zinc-blende SiC, Si-site Mg (Mg_Si), ground-state structure at each charge state q
functional: HSE
remark: not checked against measurements
change in charged-state formation energy at EF = VBM, q = -2, hydrostatic ΔV/V = -1.5%: 178 meV
change in charged-state formation energy at EF = VBM, q = -2, hydrostatic ΔV/V = +1.5%: -178 meV
ΔEf at -2% biaxial strain in the (001) plane, lowest-energy defect orientation, q = -2, EF = E_VBM: 121 meV
ΔEf at +2% biaxial strain in the (001) plane, lowest-energy defect orientation, q = -2, EF = E_VBM: -638 meV
change in defect formation energy at -1% strain under uniaxial stress along [110] for charge state -2, most favorable orientation, Fermi level at the VBM: -58 meV
change in defect formation energy at +1% strain under uniaxial stress along [110] for charge state -2, most favorable orientation, Fermi level at the VBM: -167 meV

beta-Ga2O3 in C2/m, monoclinic, Ga-site Ge paired with interstitial O (Ge_Ga–O_i), ground-state structure at each charge state q
functional: HSE
remark: the pair may not be bound; the supercell may bias an open shell's anisotropy; not checked against measurements
change in charged-state formation energy at EF = VBM, q = +2, hydrostatic ΔV/V = -1.5%: 155 meV
change in charged-state formation energy at EF = VBM, q = +2, hydrostatic ΔV/V = +1.5%: -154 meV
change in defect formation energy at -2% biaxial strain in the (001) plane for charge state +2, with the Fermi level at the VBM: 295 meV
change in defect formation energy at +2% biaxial strain in the (001) plane for charge state +2, with the Fermi level at the VBM: -66 meV
ΔEf (q = +2, EF = E_VBM) at -1% strain under uniaxial stress along [100]: 17 meV
ΔEf (q = +2, EF = E_VBM) at +1% strain under uniaxial stress along [100]: -16 meV

L12 Al3Sc, Sc-site vacancy (V_Sc)
functional: GGA-PBEsol
remark: not checked against measurements
ΔE^f (hydrostatic, ΔV/V0 = -1.5%): -51 meV
ΔE^f (hydrostatic, ΔV/V0 = +1.5%): 47 meV
strain-induced change in formation energy, (001) biaxial strain of -2%: -133 meV
strain-induced change in formation energy, (001) biaxial strain of +2%: 79 meV
strain-induced shift in formation energy, uniaxial stress along [100], ε = -1%: -24 meV
strain-induced shift in formation energy, uniaxial stress along [100], ε = +1%: 18 meV

zinc-blende AlAs, As-site C (C_As), ground-state structure at each charge state q
functional: HSE
remark: not checked against measurements
change in charged-state formation energy at EF = VBM, q = -1, hydrostatic ΔV/V = -1.5%: -212 meV
change in charged-state formation energy at EF = VBM, q = -1, hydrostatic ΔV/V = +1.5%: 203 meV
change in defect formation energy at -2% biaxial strain in the (001) plane for charge state -1, with the Fermi level at the VBM: -372 meV
change in defect formation energy at +2% biaxial strain in the (001) plane for charge state -1, with the Fermi level at the VBM: 156 meV
ΔEf (q = -1, EF = E_VBM) at -1% strain under uniaxial stress along [110]: -133 meV
ΔEf (q = -1, EF = E_VBM) at +1% strain under uniaxial stress along [110]: 39 meV

monoclinic ZrO2, C interstitial defect (C_i), ground-state structure at each charge state q
functional: HSE
remark: not checked against measurements
change in charged-state formation energy at EF = VBM, q = +4, hydrostatic ΔV/V = -1.5%: 293 meV
change in charged-state formation energy at EF = VBM, q = +4, hydrostatic ΔV/V = +1.5%: -323 meV
change in defect formation energy at -2% biaxial strain in the (001) plane for charge state +4, with the Fermi level at the VBM: -284 meV
change in defect formation energy at +2% biaxial strain in the (001) plane for charge state +4, with the Fermi level at the VBM: -79 meV
ΔEf (q = +4, EF = E_VBM) at -1% strain under uniaxial stress along [100]: 62 meV
ΔEf (q = +4, EF = E_VBM) at +1% strain under uniaxial stress along [100]: -66 meV

bixbyite In2O3 in Ia-3, Ir on In's site, in its lowest form at each charge
functional: HSE
remark: not checked against measurements
formation energy change ΔE_form of the defect in charge state 0 for a -1.5% hydrostatic change in cell volume: -92 meV
formation energy change ΔE_form of the defect in charge state 0 for a +1.5% hydrostatic change in cell volume: 90 meV
ΔEf at -2% biaxial strain in the (001) plane, lowest-energy defect orientation, q = 0: -127 meV
ΔEf at +2% biaxial strain in the (001) plane, lowest-energy defect orientation, q = 0: 126 meV
formation energy at -1% strain under [110] uniaxial stress relative to the unstrained crystal, charge state 0, energetically most favourable orientation: -32 meV
formation energy at +1% strain under [110] uniaxial stress relative to the unstrained crystal, charge state 0, energetically most favourable orientation: 12 meV

fcc Ni, substitutional Rh dopant (Rh_Ni)
functional: RPBE
remark: this method missed its lab check
ΔE^f (hydrostatic, ΔV/V0 = -1.5%): 70 meV
ΔE^f (hydrostatic, ΔV/V0 = +1.5%): -66 meV
strain-induced change in formation energy, (111) biaxial strain of -2%: 148 meV
strain-induced change in formation energy, (111) biaxial strain of +2%: -112 meV
strain-induced shift in formation energy, uniaxial stress along [100], ε = -1%: 14 meV
strain-induced shift in formation energy, uniaxial stress along [100], ε = +1%: -12 meV

fcc Au, substitutional Rh dopant (Rh_Au)
functional: GGA-PBEsol
remark: this method missed its lab check
ΔE^f (hydrostatic, ΔV/V0 = -1.5%): -61 meV
ΔE^f (hydrostatic, ΔV/V0 = +1.5%): 57 meV
strain-induced change in formation energy, (111) biaxial strain of -2%: -54 meV
strain-induced change in formation energy, (111) biaxial strain of +2%: 56 meV
strain-induced shift in formation energy, uniaxial stress along [100], ε = -1%: -1 meV
strain-induced shift in formation energy, uniaxial stress along [100], ε = +1%: 2 meV

rhombohedral perovskite LaAlO3, H interstitial defect paired with a H interstitial defect (H_i–H_i), ground-state structure at each charge state q
functional: HSE
remark: rough, as the host's stress is far from linear; not checked against measurements
change in charged-state formation energy at EF = VBM, q = +2, hydrostatic ΔV/V = -1.5%: 154 meV
change in charged-state formation energy at EF = VBM, q = +2, hydrostatic ΔV/V = +1.5%: -153 meV
change in defect formation energy at +2% biaxial strain in the (001) plane for charge state +2, with the Fermi level at the VBM: -204 meV
change in defect formation energy at +1% strain under uniaxial stress along [100] for charge state +2, most favorable orientation, Fermi level at the VBM: -19 meV

rutile SnO2 in P42/mnm, In on Sn's site next to interstitial H, in its lowest form at each charge
functional: HSE
remark: not checked against measurements
formation energy change ΔE_form of the defect in charge state 0 for a -1.5% hydrostatic change in cell volume: 119 meV
formation energy change ΔE_form of the defect in charge state 0 for a +1.5% hydrostatic change in cell volume: -118 meV
strain-induced shift in formation energy under -2% in-plane biaxial strain on (001), charge state q = 0: 206 meV
strain-induced shift in formation energy under +2% in-plane biaxial strain on (001), charge state q = 0: -199 meV
formation energy at -1% strain under [100] uniaxial stress relative to the unstrained crystal, charge state 0, energetically most favourable orientation: -5 meV
formation energy at +1% strain under [100] uniaxial stress relative to the unstrained crystal, charge state 0, energetically most favourable orientation: -46 meV

InGaZnO4 in P2/m, monoclinic, In-site Sn paired with a Zn-on-Ga antisite defect (Sn_In–Zn_Ga), cations ordered, energetically most favourable configuration at each charge
functional: HSE
remark: the supercell may bias an open shell's anisotropy; not checked against measurements
change in charged-state formation energy at EF = VBM, q = +1, hydrostatic ΔV/V = -1.5%: 65 meV
change in charged-state formation energy at EF = VBM, q = +1, hydrostatic ΔV/V = +1.5%: -68 meV
change in defect formation energy at -2% biaxial strain in the (001) plane for charge state +1, with the Fermi level at the VBM: -106 meV
change in defect formation energy at +2% biaxial strain in the (001) plane for charge state +1, with the Fermi level at the VBM: 162 meV
ΔEf (q = +1, EF = E_VBM) at -1% strain under uniaxial stress along [100]: -13 meV
ΔEf (q = +1, EF = E_VBM) at +1% strain under uniaxial stress along [100]: 13 meV

diamond cubic Si, substitutional Te dopant (Te_Si), ground-state structure at each charge state q
functional: HSE
formation energy change ΔE_form of the defect in charge state 0 for a -1.5% hydrostatic change in cell volume: 96 meV
formation energy change ΔE_form of the defect in charge state 0 for a +1.5% hydrostatic change in cell volume: -96 meV
strain-induced shift in formation energy under -2% in-plane biaxial strain on (001), charge state q = 0: 95 meV
formation energy change ΔE_form of the defect in charge state 0 (uniaxial stress ∥ [110], -1% strain): 22 meV
formation energy change ΔE_form of the defect in charge state 0 (uniaxial stress ∥ [110], +1% strain): -63 meV

wurtzite AlN in P63mc, B on Al's site next to O on N's site, in its lowest form at each charge
functional: HSE
remark: not checked against measurements
change in charged-state formation energy at EF = VBM, q = -1, hydrostatic ΔV/V = -1.5%: -66 meV
change in charged-state formation energy at EF = VBM, q = -1, hydrostatic ΔV/V = +1.5%: 57 meV
change in defect formation energy at -2% biaxial strain in the (001) plane for charge state -1, with the Fermi level at the VBM: -5 meV
change in defect formation energy at +2% biaxial strain in the (001) plane for charge state -1, with the Fermi level at the VBM: -96 meV
change in defect formation energy at -1% strain under uniaxial stress along [100] for charge state -1, most favorable orientation, Fermi level at the VBM: -81 meV
change in defect formation energy at +1% strain under uniaxial stress along [100] for charge state -1, most favorable orientation, Fermi level at the VBM: -60 meV

rutile GeO2 in P42/mnm, Y on Ge's site, in its lowest form at each charge
functional: HSE
remark: the supercell may bias an open shell's anisotropy; not checked against measurements
formation energy change ΔE_form of the defect in charge state 0 for a -1.5% hydrostatic change in cell volume: 386 meV
formation energy change ΔE_form of the defect in charge state 0 for a +1.5% hydrostatic change in cell volume: -376 meV
strain-induced shift in formation energy under -2% in-plane biaxial strain on (001), charge state q = 0: 564 meV
strain-induced shift in formation energy under +2% in-plane biaxial strain on (001), charge state q = 0: -473 meV
formation energy change ΔE_form of the defect in charge state 0 (uniaxial stress ∥ [100], -1% strain): 69 meV
formation energy change ΔE_form of the defect in charge state 0 (uniaxial stress ∥ [100], +1% strain): -75 meV

B20 CoSi in P213, cubic, Co-site Fe (Fe_Co)
functional: GGA-PBEsol
remark: not checked against measurements
ΔE^f (hydrostatic, ΔV/V0 = -1.5%): 10 meV
ΔE^f (hydrostatic, ΔV/V0 = +1.5%): -10 meV
strain-induced change in formation energy, (001) biaxial strain of -2%: 17 meV
strain-induced change in formation energy, (001) biaxial strain of +2%: -16 meV
strain-induced shift in formation energy, uniaxial stress along [100], ε = -1%: 3 meV
strain-induced shift in formation energy, uniaxial stress along [100], ε = +1%: -3 meV

hexagonal La2O3, La-site vanadium, ground-state structure at each charge state q
functional: HSE
remark: the supercell may bias an open shell's anisotropy; not checked against measurements
formation energy change ΔE_form of the defect in charge state 0 for a -1.5% hydrostatic change in cell volume: -44 meV
formation energy change ΔE_form of the defect in charge state 0 for a +1.5% hydrostatic change in cell volume: 24 meV
strain-induced shift in formation energy under -2% in-plane biaxial strain on (001), charge state q = 0: -370 meV
strain-induced shift in formation energy under +2% in-plane biaxial strain on (001), charge state q = 0: 252 meV
formation energy at -1% strain under [100] uniaxial stress relative to the unstrained crystal, charge state 0, energetically most favourable orientation: -30 meV
formation energy at +1% strain under [100] uniaxial stress relative to the unstrained crystal, charge state 0, energetically most favourable orientation: 22 meV

theta-CuAl2 in I4/mcm, tetragonal, Al-site Si (Si_Al)
functional: GGA-PBEsol
remark: not checked against measurements
ΔE^f (hydrostatic, ΔV/V0 = -1.5%): -22 meV
ΔE^f (hydrostatic, ΔV/V0 = +1.5%): 21 meV
strain-induced change in formation energy, (001) biaxial strain of -2%: -77 meV
strain-induced change in formation energy, (001) biaxial strain of +2%: 96 meV
strain-induced shift in formation energy, uniaxial stress along [100], ε = -1%: -14 meV
strain-induced shift in formation energy, uniaxial stress along [100], ε = +1%: 17 meV

cubic BN, N-site S (S_N), ground-state structure at each charge state q
functional: HSE
remark: not checked against measurements
change in charged-state formation energy at EF = VBM, q = +1, hydrostatic ΔV/V = -1.5%: 351 meV
change in charged-state formation energy at EF = VBM, q = +1, hydrostatic ΔV/V = +1.5%: -342 meV
change in defect formation energy at -2% biaxial strain in the (001) plane for charge state +1, with the Fermi level at the VBM: 846 meV
change in defect formation energy at +2% biaxial strain in the (001) plane for charge state +1, with the Fermi level at the VBM: -519 meV
ΔEf (q = +1, EF = E_VBM) at -1% strain under uniaxial stress along [110]: 237 meV
ΔEf (q = +1, EF = E_VBM) at +1% strain under uniaxial stress along [110]: -132 meV

monoclinic HfO2 in P21/c, monoclinic, interstitial Hf (Hf_i), ground-state structure at each charge state q
functional: HSE
remark: the supercell may bias an open shell's anisotropy; not checked against measurements
change in charged-state formation energy at EF = VBM, q = +3, hydrostatic ΔV/V = -1.5%: 342 meV
change in charged-state formation energy at EF = VBM, q = +3, hydrostatic ΔV/V = +1.5%: -396 meV
change in defect formation energy at -2% biaxial strain in the (001) plane for charge state +3, with the Fermi level at the VBM: 301 meV
change in defect formation energy at +2% biaxial strain in the (001) plane for charge state +3, with the Fermi level at the VBM: -491 meV
ΔEf (q = +3, EF = E_VBM) at -1% strain under uniaxial stress along [100]: 28 meV
ΔEf (q = +3, EF = E_VBM) at +1% strain under uniaxial stress along [100]: -40 meV

HfZrO4 in Pc, monoclinic, Hf-site Pt (Pt_Hf), ordered phase of the alloy, minimum-energy defect configuration at each q
functional: HSE
remark: the supercell may bias an open shell's anisotropy; not checked against measurements
change in charged-state formation energy at EF = VBM, q = +1, hydrostatic ΔV/V = -1.5%: 53 meV
change in charged-state formation energy at EF = VBM, q = +1, hydrostatic ΔV/V = +1.5%: -69 meV
change in defect formation energy at -2% biaxial strain in the (001) plane for charge state +1, with the Fermi level at the VBM: 56 meV
change in defect formation energy at +2% biaxial strain in the (001) plane for charge state +1, with the Fermi level at the VBM: -173 meV
ΔEf (q = +1, EF = E_VBM) at -1% strain under uniaxial stress along [100]: 85 meV
ΔEf (q = +1, EF = E_VBM) at +1% strain under uniaxial stress along [100]: -97 meV

CuAu-I ordered InGaAs2 in P-4m2, tetragonal, Ga-site Mn (Mn_Ga), ordered phase of the alloy, minimum-energy defect configuration at each q
functional: HSE
remark: not checked against measurements
change in charged-state formation energy at EF = VBM, q = -1, hydrostatic ΔV/V = -1.5%: 29 meV
change in charged-state formation energy at EF = VBM, q = -1, hydrostatic ΔV/V = +1.5%: -29 meV
change in defect formation energy at -2% biaxial strain in the (001) plane for charge state -1, with the Fermi level at the VBM: -6 meV
change in defect formation energy at +2% biaxial strain in the (001) plane for charge state -1, with the Fermi level at the VBM: -52 meV
E_form(ε = -1%) − E_form(ε = 0), uniaxial σ ∥ [100] in tetragonal indexing, q = -1, EF = EV: -38 meV
E_form(ε = +1%) − E_form(ε = 0), uniaxial σ ∥ [100] in tetragonal indexing, q = -1, EF = EV: -38 meV

alpha-quartz SiO2, O-site N paired with Si-site P (N_O–P_Si), ground-state structure at each charge state q
functional: HSE
remark: the supercell may bias an open shell's anisotropy; not checked against measurements
change in charged-state formation energy at EF = VBM, q = +1, hydrostatic ΔV/V = -1.5%: -30 meV
change in charged-state formation energy at EF = VBM, q = +1, hydrostatic ΔV/V = +1.5%: 35 meV
change in defect formation energy at -2% biaxial strain in the (001) plane for charge state +1, with the Fermi level at the VBM: -83 meV
change in defect formation energy at +2% biaxial strain in the (001) plane for charge state +1, with the Fermi level at the VBM: 109 meV
change in defect formation energy at -1% strain under uniaxial stress along [100] for charge state +1, most favorable orientation, Fermi level at the VBM: -36 meV
change in defect formation energy at +1% strain under uniaxial stress along [100] for charge state +1, most favorable orientation, Fermi level at the VBM: 18 meV

alpha-Al2O3 in R-3c, Ir on Al's site, in its lowest form at each charge
functional: HSE
remark: the supercell may bias an open shell's anisotropy; not checked against measurements
change in charged-state formation energy at EF = VBM, q = +1, hydrostatic ΔV/V = -1.5%: 165 meV
change in charged-state formation energy at EF = VBM, q = +1, hydrostatic ΔV/V = +1.5%: -157 meV
change in defect formation energy at -2% biaxial strain in the (001) plane for charge state +1, with the Fermi level at the VBM: 392 meV
change in defect formation energy at +2% biaxial strain in the (001) plane for charge state +1, with the Fermi level at the VBM: -177 meV
change in defect formation energy at -1% strain under uniaxial stress along [100] for charge state +1, most favorable orientation, Fermi level at the VBM: 67 meV
change in defect formation energy at +1% strain under uniaxial stress along [100] for charge state +1, most favorable orientation, Fermi level at the VBM: -36 meV

3C-Ag, substitutional Zn dopant (Zn_Ag)
functional: GGA-PBEsol
remark: this method missed its lab check
ΔE^f (hydrostatic, ΔV/V0 = -1.5%): -28 meV
ΔE^f (hydrostatic, ΔV/V0 = +1.5%): 26 meV
strain-induced change in formation energy, (111) biaxial strain of -2%: -60 meV
strain-induced change in formation energy, (111) biaxial strain of +2%: 27 meV
strain-induced shift in formation energy, uniaxial stress along [100], ε = -1%: -3 meV
strain-induced shift in formation energy, uniaxial stress along [100], ε = +1%: 1 meV